First-principles data

Calculations on Br on N's site in Li6NBr3 in Ibca (site 8a at 0 0 0) with HSE06 (remark: further charges may be stable) yield a transition level above valence band (+2/+1) of 2.68 eV, a transition level below conduction band (+2/+1) of 0.80 eV, a transition level above valence band (+1/0) of 3.13 eV and a transition level below conduction band (+1/0) of 0.35 eV.
With r²SCAN+U, we obtain for a (103) slab of K2Mn(SO4)2·2H2O in P-1, No. 2 (terminated by O4H over OH) a calculated gap at face of 4.27 eV.
Calculations on As on Si's site next to C on Si's site in zinc-blende SiGe in F-43m (an ordered alloy) with HSE06 (remark: As_Si–C_Si(+1) can rearrange into a lower defect; at or just beyond a band edge in HSE06) yield a transition level above valence band (+1/0) of 1.09 eV and a transition level below conduction band (+1/0) of 0.00 eV.
With r2SCAN, we obtain for a (001) slab of D022 VPd3 (terminated by 2 Pd over VPd) a work function of 4.70 eV.